DFT results

4H-SiC (space group P63mc), B on Si's site next to B on Si's site, 4H polytype, charge -1, spin 1/2, on the hexagonal site of Si and the hexagonal site of Si, about C1 symmetry, nucleus: C with 4 Si at 1.88 to 1.89 Å, 2.96 Å from the atom with the most spin by HSE06 → isotropic HFCC for ¹³C 14.1 MHz, ¹³C anisotropic hyperfine parameter b (A∥ = a + 2b) 3.87 MHz, N↑ − N↓ in the atom's Voronoi cell 0.035 electrons, s-orbital spin population in the atom's PAW sphere 0.003 electrons, p-orbital spin population in the atom's PAW sphere 0.020 electrons